Calculations on Ca₂O₁₀Si₂SnTi (No. 2) with r²SCAN (remark: without LO-TO splitting) yield a highest zone-center phonon of 976 cm-1.
Calculations on MnO₆SnTe (No. 163) with r²SCAN+U (remark: without LO-TO splitting) yield a highest zone-center phonon of 693 cm-1.
Calculations on Al₉Co₂Sr (No. 191) with r²SCAN (remark: without LO-TO splitting) yield a highest zone-center phonon of 473 cm-1.
With r²SCAN, we obtain for ClEu₂H₃ (No. 164) (remark: without LO-TO splitting) a highest zone-center phonon of 1073 cm-1.
With r²SCAN, we obtain for Ba₂Ge₅O₁₈Si₃ (No. 174) (remark: without LO-TO splitting) a highest zone-center phonon of 1088 cm-1.
Calculations on BaGe₃O₁₀Sc₂ (No. 11) with r²SCAN (remark: without LO-TO splitting) yield a highest zone-center phonon of 883 cm-1.
With r²SCAN, we obtain for CuKNa₂O₂ (No. 107) (remark: without LO-TO splitting) a highest zone-center phonon of 627 cm-1.
With r²SCAN+U, we obtain for lanthanum chromate(V) (No. 141) (remark: without LO-TO splitting) a highest zone-center phonon of 867 cm-1.